Simulation summary

PBE0 run on zinc-blende copper monoiodide finished: magnetic moment = 0.00 μB per atom